Simulation summary

| Compound | Symmetry | experimental value | Functional | Remark | Formation energy per atom [eV/atom] |
|---|---|---|---|---|---|
| HgIPSr | Pmm2, No. 25 | - | GGA-PBE | - | -0.8 |
| HgSeSnTe | R3m, No. 160 | - | vdW-DF-cx | doubtful: it includes the strain energy of another functional's geometry | -0.2 |
| ordered AlSb0.5As0.5 | F-43m, No. 216 | - | PET-OMAD-S+D3(BJ) (machine-learned potential) | - | -0.2 |
| ClMg2P | R3m, No. 160 | - | GGA-PBEsol | doubtful: it includes the strain energy of another functional's geometry | -0.8 |
| GeN8Si4Sn | P1, No. 1 | - | SevenNet-l3i5 (machine-learned potential) | - | -0.6 |
| PdS2 | P-3m1, No. 164 | PdS2 (Pbca): formation enthalpy -19.4 kcal/mol (298 K) | GGA-PBEsol | doubtful: it includes the strain energy of another functional's geometry | -0.3 |
| BaHfO6SrZr | P4/nmm, No. 129 | - | SevenNet-0+D3(BJ) (machine-learned potential) | - | -3.4 |
| Sr2Ti2Ir4Ga | C2/m | - | optB88-vdW | - | -0.6 |
| KNbO6WZn | F-43m, No. 216 | - | r²SCAN | - | -2.2 |
| Cd2Ta2O7 | Fd-3m | - | r²SCAN | doubtful: it includes the strain energy of another functional's geometry | -2.5 |
| Fe6S8Sm | R-3, No. 148 | - | GGA-PBE | - | -0.9 |
| TaSnSe4 | P2/m | - | DFT-LDA | doubtful: it includes the strain energy of another functional's geometry | -0.5 |